Computed values

1. ordered LiInS<sub>0.5</sub>Te<sub>1.5</sub> (No. 5), Sb<sub>Te</sub> (site 1 of 2), 1-in-12 replacement: HISS theoretical gap between filled and empty levels 1.316 eV, net spin moment of the cell 1 μB, largest spin moment on one atom 0.422 μB